Crystal & Symmetry & System & Method & Remark & E$_{vac}$ − E$_F$ [eV] \\
\hline
MgCu5 & - & (110) film, about 10 Å thick ({311} on the underlying cubic axes), with Pd for the outermost Cu & DFT (PBEsol) & - & 4.76 \\
ScTi$_2$PtN (100) surface & I4/mcm & 8.5 Å thick film & r2SCAN meta-GGA & - & 3.05 \\
Zr$_2$NiCu (001) surface & P2$_1$/m & 11.9 Å thick film & r2SCAN meta-GGA & - & 2.99 \\
AgMnSe$_2$ (10$\bar{1}$0) surface & P$\bar{3}$m1 & 13.0 Å thick film & DFT (PBEsol) & - & 5.15 \\
LaMn$_6$Sn$_4$Ge$_2$ (10$\bar{1}$1) surface & P6/mmm & 8.1 Å thick film & DFT (PBEsol) & - & 4.43 \\
TiCo$_4$Ge$_6$ (100) surface & I$\bar{4}$2m & 9.1 Å thick film & HSE06 hybrid DFT & doubtful & 4.36 \\
In$_6$GaBi$_2$ & - & (001) slab, ≈8-Å-thick layer with the outermost In substituted by Hg, indices in the ordered crystal's lattice basis & N12-SX & - & 4.03 \\
Mg$_8$Bi (100) surface & I4/mmm & 9.7 Å thick film & r2SCAN meta-GGA & - & 3.57 \\